CaFe2B2 in I4/mmm, tetragonal / r2SCAN meta-GGA / heat of formation: -0.16 eV/atom
GdAg2In in Pm-3m / DFT (PBEsol) / heat of formation: -0.23 eV/atom